DFT results

pristine copper (111) surface, one impact of a neutral 25 eV Xe atom, at normal incidence, aiming point 0.1 Å from the highest Cu atom, line of incidence 0.10 Å from surface Cu and 1.36 Å from Cu at a depth of 2.1 Å, substrate at 0 K, when the force on the projectile peaks | r2SCAN molecular dynamics (remark: one trajectory, not a mean) | F_net on the projectile: 36.1 eV/Å | r_NN(projectile–Cu): 1.72 Å | signed depth of the projectile from the uppermost host atom (positive downward): -1.56 Å | instantaneous projectile kinetic energy: 11.74 eV
bare (-111)-oriented monoclinic HfO2 surface, one impact of a neutral 50 eV Ar atom, incident 30° off normal, on a line 0.55 Å from Hf 1.2 Å below the top and 1.68 Å from O 0.6 Å below the top, slab at 0 K, at peak force on the projectile | r2SCAN molecular dynamics (remark: one trajectory, not a mean) | F_net on the projectile: 128.6 eV/Å | r_NN(projectile–Hf): 1.41 Å | signed depth of the projectile from the uppermost host atom (positive downward): -0.05 Å | instantaneous projectile kinetic energy: 7.63 eV
freestanding monolayer h-BN, one impact of a neutral 50 eV Ar atom, incident at 75° from the normal, on a line that passes 1.75 Å from N at the top and 1.78 Å from B at the top, slab at 0 K, at the moment of the greatest force on the projectile | r2SCAN molecular dynamics (remark: one trajectory, not a mean) | F_net on the projectile: 9.2 eV/Å | r_NN(projectile–N): 2.09 Å | signed depth of the projectile from the uppermost host atom (positive downward): -1.99 Å | instantaneous projectile kinetic energy: 46.38 eV
clean MgO(100), one impact of a neutral 25 eV Ar atom, θ_in = 0°, aimed 0.1 Å from the topmost atom, here O, along a line 0.09 Å from O in the top level and 0.10 Å from Mg 2.1 Å below the top level, surface at 0 K, at peak projectile force | r2SCAN molecular dynamics (remark: one trajectory, not a mean) | F_net on the projectile: 22.8 eV/Å | r_NN(projectile–O): 1.63 Å | signed depth of the projectile from the uppermost host atom (positive downward): -1.33 Å
H-terminated Si(111) with 7.8 H per nm² replaced by F, one impact of a neutral 25 eV Ar atom, 0° incidence, line of flight 1.72 Å from F located 1.6 Å above the top and 1.72 Å from Si located at the top, surface temperature 0 K, at the frame of greatest force on the projectile | r2SCAN molecular dynamics (remark: one trajectory, not a mean) | F_net on the projectile: 30.3 eV/Å | r_NN(projectile–Si): 1.61 Å | instantaneous projectile kinetic energy: 5.21 eV
clean TiN(100), one impact of a neutral 50 eV Ar atom, incident at 75° from the normal, on a line that passes 1.24 Å from N at the top and 1.97 Å from Ti 0.2 Å below the top, slab at 0 K, at the moment of the greatest force on the projectile | r2SCAN molecular dynamics (remark: one trajectory, not a mean) | F_net on the projectile: 11.8 eV/Å | r_NN(projectile–N): 1.91 Å | signed depth of the projectile from the uppermost host atom (positive downward): -1.75 Å | instantaneous projectile kinetic energy: 43.80 eV